## MgScInS₄ [Imma]
PET-OMAD-S (machine-learned potential) results
Voigt–Reuss–Hill shear modulus: 27.65 GPa
E_Hill: 73.58 GPa
Poisson's ratio (Voigt–Reuss–Hill average): 0.330
longitudinal wave velocity of the polycrystalline aggregate: 5.621 km s⁻¹
speed of sound (shear waves, polycrystal): 2.829 km s⁻¹
Debye temperature derived from elastic moduli: 340.0 K

## RbCaSbI₆ [P312]
SG4 results
C33: 6.36 GPa
C44: 2.92 GPa
Poisson's ratio (Voigt–Reuss–Hill average): 0.332
longitudinal wave velocity of the polycrystalline aggregate: 1.704 km s⁻¹
speed of sound (shear waves, polycrystal): 0.855 km s⁻¹
Debye temperature derived from elastic moduli: 78.05 K

## NaInGa2S4 [I4/m]
r2SCAN meta-GGA results
harmonic mean of the directional hole effective masses: 1.677 m0
highest zone-center phonon frequency of the computed cell: 382.7 cm-1

## cuprite Cu₂O
r2SCAN meta-GGA results
remark: without LO-TO splitting
top zone-centre optical mode: 653 cm-1
expt.: highest zone-centre phonon = 79 meV (Γ4- (Γ15-) mode)

## Zn₆S₃Se₂Te [P3m1], -0.75% (0001) biaxial strain
HSE06 hybrid DFT results
remark: without LO-TO splitting
top zone-centre optical mode: 332 cm-1

## ScAgNiSn [F4̄3m]
HSE06 hybrid DFT results
formation energy from the elements: -0.4 eV atom⁻¹

## NaIn₂Br₃ [Immm]
r2SCAN meta-GGA results
cell volume per atom: 33 Å³ per atom

## In₅Al₂Sb₇ [I4̄m2]
PET-OMat-S (machine-learned potential) results
bulk elastic modulus: 40 GPa